OFR2 predicts that CrMg<sub>3</sub>O<sub>6</sub> in R3 has a mean atomic volume of 10 Å3/atom.